First-principles data

r2SCAN meta-GGA predicts that monoclinic SrBiCuOSe2 [P2_1/m] has a strongest infrared line wavenumber of 528 cm^-1, a band strength A of the most intense IR absorption of 840 km/mol, a sum of infrared (IR) band intensities of 2846 km/mol and a highest polar LO phonon frequency of 580 cm^-1.